At the hybrid DFT (HSE06) level, TiTaMo₂ (110) (space group P4mm, No. 99) (slab thickness = 6.7 Å) (remark: doubtful: it includes the strain energy of another functional's geometry) shows a surface energy of 2.80 J/m².

At the PET-OMat-S (machine-learned potential) level, PuTe₂ (001) (space group P4/nmm, No. 129) (slab thickness = 8.7 Å) shows a surface energy of 0.32 J/m².

According to DFT-LDA, HfAlC₂ (110) (space group P4/mmm, No. 123) (slab thickness = 13.5 Å) (remark: doubtful: it includes the strain energy of another functional's geometry) has a surface energy of 1.57 J/m².

At the hybrid DFT (HSE06) level, Ba₂PtAuAl₄ (010) (space group Amm2, No. 38) (slab thickness = 4.3 Å) (remark: doubtful: it includes the strain energy of another functional's geometry) shows a surface energy of 1.04 J/m².